Calculated properties

rev-vdW-DF2 gives the band of the C-C stretch of CH bonded to two C and Hf (one mode per cell) at the reacting site before the step O-H* + (O)2Hf(C5H5)(NMe2)* → (O)3Hf(C5H5)* + HNMe2 (earlier: HfCp(NMe2)3 binds at O-H and loses NMe2 as HNMe2, then the grafted group loses NMe2 as HNMe2 to another O-H) on amorphous SiO2 with a surface OH density of 4.1 nm⁻² (cell area 1.5 nm²) (remark: not checked against measurements; one small patch, and a learned potential made the glass) an infrared intensity (per cell, field normal to the surface) of 0.0 km/mol.

rev-vdW-DF2 gives AlH3(N(CH3)3) adsorbed on Mo(110) precovered with 3.6 N(CH3)2 per nm² (1.12 nm² cell) (remark: this method missed its lab check on clean surfaces; the layer rearranges into a higher form than its reference, and a lower one may exist; it may split as it lands; an adsorbed state may be short-lived) a change in adsorption energy from the clean surface (positive if weaker) of 1.29 eV.

DD-PBE0 on HSE06 geometries predicts that titanium replacing gallium in beta-Ga2O3 (charge 0, spin 1/2, on the Ga site with 6 O at a mean 2.00 Å, about Cs symmetry, nucleus: Ga with 4 O at 1.82 to 1.86 Å, 3.32 Å from the atom with the most spin, mean of 2 alike) (remark: rough, as it's sensitive to the k-mesh; the isotropic part lacks core polarization) has an isotropic ⁶⁹Ga hyperfine coupling a of 41.8 MHz and an axial ⁶⁹Ga hyperfine coupling b (A∥ = a + 2b) of 1.36 MHz.

hybrid DFT (HSE06) gives the magnesium-zinc pair (Mg_Al–Zn_Al) in alpha-Al2O3 (#167) (most stable configuration of each charge state) (remark: not checked against measurements) a relaxation volume (charge -1, Fermi level at the valence band top) of 9.1 Å³ and a relaxation volume (charge -1, Fermi level at the conduction band bottom) of 0.9 Å³.

DFT (r2SCAN) predicts that the germanium-phosphorus pair (Ge_Si–P_Si) in beta-Si3N4 (M_tot = 1 μ_B at q = 0, M_tot = 0 μ_B at q = -1, metastable state at q = 0) (remark: one charge is never the lowest (negative U); it has rearranged away from the named sites; one vibration describes it poorly; the carrier moves to other atoms on the way, and a lower barrier may exist; such barriers missed their lab check, and real ones can be far lower) has a classical capture barrier from the configuration-coordinate curves (hole capture at charge -1) of 0.28 eV and a Marcus capture barrier (hole capture at charge -1) of 0.00 eV.

G0W0@ωB97X-D3(BJ)//ωB97X-D3(BJ) predicts that gaseous IrFCl2 (name: dichlorofluoroiridium) (remark: not checked against measurements) has a binding energy of occupied level 19 (counted from the highest, with levels of like energy grouped) of 16.1 eV, a binding energy of occupied level 20 (counted from the highest, with levels of like energy grouped) of 16.4 eV, a binding energy of occupied level 21 (counted from the highest, with levels of like energy grouped) of 16.9 eV, a binding energy of occupied level 22 (counted from the highest, with levels of like energy grouped) of 17.4 eV, a binding energy of occupied level 23 (counted from the highest, with levels of like energy grouped) of 25.6 eV and a binding energy of occupied level 24 (counted from the highest, with levels of like energy grouped) of 26.1 eV.

PBEsol on HSE06 geometries predicts that Fe on B's site in BN (F-43m) (charge 0, spin 5/2, about Td symmetry, nucleus: B with 4 N at 1.55 to 1.57 Å, 4.44 Å from the atom with the most spin, mean of 12 alike) has an isotropic ¹¹B hyperfine coupling a of -0.06 MHz, an axial ¹¹B hyperfine coupling b (A∥ = a + 2b) of 0.28 MHz, a quadrupole coupling eQVzz/h of ¹¹B of -0.10 MHz and a net spin on the atom (in its Voronoi cell) of 0.000 electrons.

DFT (PBEsol) predicts that a single Co adatom on Cu(111) with Mg in a quarter of its top layer (remark: the same calculation in r2SCAN+rVV10 missed its lab check on metal adatoms; the added element's arrangement is assumed) has an adsorption energy from the free atom (negative if bound) of -3.756 eV.

rev-vdW-DF2//r²SCAN+rVV10 predicts that the reaction 1/2 S2(g) → S(surface) on (010) surface of NiSi (indexed in Pnma with b as the shortest axis), initially clean, following adsorption of 10.6 sulfur atoms per nm² (1.13 nm² surface cell) (remark: not checked against measurements; a rebuilt layer, which a real surface needn't reach; the starting surface has a lower form) has a mean reaction energy (from zero up to this coverage) of -1.94 eV and a mean reaction energy (from 7.1 per nm² up to this coverage) of -1.10 eV.

DFT (r2SCAN) predicts that an O atom (bonded to 1 In, 1 Ga and 2 Zn; to 1 Ga and 2 Zn without the defect; 2.92 Å from the defect) at an O vacancy holding two H (charge +2; as one H on metal and a hydroxyl; the missing O was bonded to 2 In and 2 Zn; nearest metals In at 1.9 Å, Zn at 2.1 Å, Zn at 2.2 Å, In at 2.6 Å and Zn at 3.7 Å) in amorphous In-Ga-Zn oxide (In:Ga:Zn = 5:1:3) (remark: not checked against measurements; a learned potential made the glass; without the cell's charged background, about 0.2 eV higher per unit of positive charge; with the core hole its sign may differ) has an initial-state O 1s binding-energy shift (relative to its element's mean in the defect-free film) of 0.70 eV and an initial-state O 1s binding-energy shift (relative to the same atom without the defect) of 0.24 eV.

ωB97M-V/C-PCM//B3LYP-D4 gives Si–N bond cleavage by F⁻ in the silicon nitride cluster model Si(NH2)3-NH2 in aqueous solution (2 additional explicit water molecules, 1 M etchant, associative mechanism) (remark: this method missed its lab check; ωB97M-V's Si-N barriers are far below those from measured etch rates) a Gibbs energy barrier at 25 °C (largest rise from the reactants or any minimum reached first) of 69.6 kJ/mol and a log10 of the Eyring rate per bond in s⁻¹ (25 °C, 1 mol/L of etchant) of 0.6.

DFT (r2SCAN) predicts that the yttrium-vacancy pair (Y_Al–V_N) in 2H-AlN (charge +1, atom: Y with 4 N at 2.15 to 2.85 Å, part of the defect) (remark: leaves out electrons in basins with no nucleus) has a Bader charge of Y (ground state) of 1.84 e.

PBEsol ΔSCF on r²SCAN geometries gives the molybdenum-phosphorus pair (Mo_W–P_Se) in 2H-WSe2 (2H polytype, at the measured lattice, charge -1, atom: Se with 1 Mo at 2.52 Å and 2 W at 2.52 Å, 2.5 Å from the defect) (remark: such values missed their lab check, which had only other elements) a core-level Se 3d binding-energy shift (relative to the perfect crystal) of -0.46 eV.

r²SCAN+rVV10 predicts that a single Bi adatom on F-terminated Si(111) (one F per surface Si atom) (remark: this method missed its lab check on metal adatoms; the adatom is metastable, as it's lower once it enters or rearranges the surface; an idealized termination) has an adsorption energy from the free atom (negative if bound) of -0.141 eV.

DFT (r2SCAN) gives interstitial H close to the interface of HfO2 on the In-terminated (001) surface of InAs (1.3 Å into the InAs from interface 1, the upper cation-terminated (001) face of InAs against HfO2, bonded to 1 O at charge +1, bonded to 1 O at charge -1) (remark: one site in one model; one charge is only metastable; the H stays a proton, with its electrons on the stack's own atoms; its depth differs with its charge; the same calculation in HSE06 missed its lab check) a transition level above valence band of InAs (+1/-1) of 0.74 eV and a transition level above valence band of InAs (0/-1) of -0.72 eV.

rev-vdW-DF2 predicts that CO2 on CO-covered, Si-terminated NiSi2(111) (CO coverage 7.8 nm⁻²) (surface cell area 1.15 nm²) (remark: the surface itself rearranges; the layer rearranges into a lower form than its reference; the layer has a lower arrangement that the search missed; the layer is metastable) has a net Bader charge on the adsorbate of -1.47 e, a work function change on adsorption of 0.27 eV and a highest harmonic wavenumber of the adsorbate of 1684 cm-1.

r²SCAN+rVV10 predicts that a supported Rh_2 cluster on bare InP(110) (lowest-energy configuration found, surface reaction allowed) (remark: this method missed its lab check; an atom lies within the surface; it reacts with the surface, and a lower structure may well be missing) has a binding energy per atom against isolated adatoms (positive if bound) of 0.62 eV.

B3LYP-D4/C-PCM gives the intermediate in H3O⁺-mediated acid hydrolysis of the Ge-O bond of Ge(OH)3-OGe(OH)3, a GeO2 cluster model, in aqueous solution (no further explicit waters, etchant at 1 mol/L, associative path; at this point: adduct) a Ge-O distance (bond to the leaving group) of 2.002 Å.

optB88-vdW//rev-vdW-DF2 predicts that adsorbed TiCl4 on the silicon-terminated (111) surface of C54-phase TiSi2 already bearing 17.6 hydrogen adatoms per square nanometer (surface cell area 1.36 nm²) (remark: the same calculation in rev-vdW-DF2 missed its lab check on clean surfaces; the surface itself rearranges; the layer has a lower arrangement that the search missed; the search may have missed a lower arrangement of the layer; may include a further rebuilding of the surface; it binds differently on the clean surface) has a change in adsorption energy from the clean surface (positive if weaker) of 0.23 eV.

transition-state theory on RPBE with r²SCAN+rVV10's prefactor gives an isolated Ag adatom on Os(0001) (remark: the same calculation in r2SCAN+rVV10 missed its lab check on barriers; only a scale, as the barrier is under 3 kT) a rate per path of hopping in the easiest direction (25 °C) of 7.5e+10 s⁻¹, a rate per path of hopping in the easiest direction (100 °C) of 1.3e+11 s⁻¹, a rate per path of hopping in the easiest direction (250 °C) of 2.4e+11 s⁻¹ and a rate per path of hopping in the easiest direction (400 °C) of 3.5e+11 s⁻¹.

harmonic transition-state theory on r²SCAN+rVV10//rev-vdW-DF2 predicts that Mo(NH2)(CO)4* → Mo(NH2)(CO)3* + CO* on the Mo/N-terminated β-Mo2N(001) surface (remark: the same calculation in rev-vdW-DF2 missed its lab check on barriers; a ligand is bound by another atom than usual; the barrier may be far too high, as the path may not begin at the reactant's lowest pose) has a log10 of the forward rate constant in s⁻¹ (200 °C) of 8.0, a log10 of the forward rate constant in s⁻¹ (300 °C) of 9.0 and a log10 of the forward rate constant in s⁻¹ (400 °C) of 9.7.

r²SCAN-D4//ωB97X-D3(BJ) predicts that the reactant complex of the gas-phase protolysis Rh(MeCp)(chd) + HCOOH → Rh(HCOO)(chd) + MeCpH (singlet; MeCpH: 1-methylcyclopentadiene, chd: 1,3-cyclohexadiene) (remark: not checked against measurements) has an enthalpy at 298 K relative to the separated reactants of -30.4 kJ/mol.

LAK on r²SCAN geometries gives an O atom (bonded to 2 In and 1 Zn; 3.20 Å from the defect) at an O vacancy (charge 0; the missing O was bonded to 1 In and 3 Zn; nearest metals Zn at 1.7 Å, In at 2.4 Å, Zn at 2.4 Å, Zn at 2.7 Å and Zn at 3.0 Å) in amorphous In-Zn-O with In:Zn = 1:2 (remark: such values missed their lab check; a learned potential made the glass) a quadrupole coupling C_Q of ¹⁷O of 4.54 MHz.

HSE06 band edges on the r²SCAN+rVV10 line-up gives (0001)-oriented wurtzite-type AlN between Ru(0001) electrodes at zero bias (8 cation planes thick, hcp Ru strained to fit the film, abrupt single-domain model, with 1/3 N added for each outermost cation at its top interface, polarized toward the top interface) (remark: this method missed its lab check) an electron barrier (interface that the polarization points away from) of 3.20 eV, an electron barrier (interface that the polarization points toward) of 3.07 eV, a hole barrier (interface that the polarization points away from) of 2.47 eV and a hole barrier (interface that the polarization points toward) of 2.60 eV.

DFT (r2SCAN) predicts that an In atom (bonded to 6 O; 3.48 Å from the defect) at an O vacancy holding one H (charge +1; as H on metal; the missing O was bonded to 2 Ga and 1 Zn; nearest metals Ga at 1.8 Å, Zn at 1.9 Å, Ga at 2.8 Å, Ga at 3.2 Å and In at 3.5 Å) in In-Ga-Zn oxide (amorphous, 10:1:1 metal atomic ratio) (remark: such values missed their lab check, which had only other elements; a learned potential made the glass) has a quadrupole coupling C_Q of ¹¹⁵In of -277 MHz and a field-gradient asymmetry η of 0.60.

DD-r²SCAN predicts that gallium on the phosphorus site in zinc-blende GaP (spin-polarized, total moment 2 μB at charge state 0 and 1 μB at charge state -1) (remark: the spin is unsure; such values missed their lab check) has a vertical emission energy if radiative (electron capture at charge 0) of 1.21 eV, a vertical photoionization energy (electron release from charge -1) of 1.73 eV, a vertical emission energy if radiative (hole capture at charge -1) of 0.62 eV and a vertical photoionization energy (hole release from charge 0) of 1.15 eV.

binary-encounter-Bethe (BEB) theory on G0W0 levels//ωB97X-D3(BJ) predicts that gaseous LaBr3 (name: lanthanum tribromide) (remark: not checked against measurements) has an electron-impact ionization rate coefficient (Maxwellian electrons, kT = 2 eV) of 7.3e-16 m³/s, an electron-impact ionization rate coefficient (Maxwellian electrons, kT = 3 eV) of 5.9e-15 m³/s, an electron-impact ionization rate coefficient (Maxwellian electrons, kT = 5 eV) of 3.5e-14 m³/s and an electron-impact ionization rate coefficient (Maxwellian electrons, kT = 10 eV) of 1.6e-13 m³/s.

CCSD(T)//ωB97X-D3(BJ) gives the vapor-phase ligand metathesis of ZrHCl3 with SiH4 giving ZrH2Cl2 and SiH3Cl (remark: not checked against measurements; the saddle lies below the separated products; its basis overbinds saddles with such heavy atoms, so the barrier is probably too low) an activation enthalpy at 298 K (from separated reactants, singlet path) of 98.1 kJ/mol.

DFT (r2SCAN) predicts that an O atom (bonded to 3 Ga; 2.73 Å from the defect) at an O vacancy holding one H (charge +1; as H on metal; the missing O was bonded to 3 Ga; nearest metals Ga at 1.6 Å, Ga at 1.9 Å, Ga at 3.0 Å, Ga at 3.2 Å and Ga at 3.6 Å) in amorphous Ga-Zn oxide (Ga:Zn = 5:1) (remark: not checked against measurements; a learned potential made the glass; includes a lasting rearrangement of the glass; without the cell's charged background, about 0.2 eV higher per unit of positive charge; with the core hole its sign may differ) has an initial-state O 1s binding-energy shift (relative to its element's mean in the defect-free film) of 0.72 eV and an initial-state O 1s binding-energy shift (relative to the same atom without the defect) of 0.17 eV.

RPBE//r²SCAN+rVV10 gives the reaction Y(CH3COO)2* + CH3COOH(g) → Y(CH3COO)3* + H* (on O) at a top Y atom (originally bonded to 5 O) on bare bixbyite Y2O3(111) (1.94 nm² cell) (remark: not checked against measurements; a state may be metastable) a reaction energy of the ligand's uptake of -1.54 eV.

PBEsol on HSE06 geometries gives the boron-beryllium pair (B_Ga–Be_Ga) in wurtzite GaN (charge 0, spin 1/2, about Cs symmetry, nucleus: Ga with 4 N at 1.94 to 2.00 Å, 2.81 Å from the atom with the most spin) (remark: the isotropic part lacks core polarization) an isotropic ⁶⁹Ga hyperfine coupling a of -2.26 MHz and an axial ⁶⁹Ga hyperfine coupling b (A∥ = a + 2b) of 0.32 MHz.

ωB97X-D3(BJ) gives the gas-phase protonolysis TS for ZrCl3I + HI → ZrCl2I2 + HCl (singlet pathway) a H-Cl distance (forming bond) of 1.61 Å and a H-Cl Mayer bond order (forming bond) of 0.37.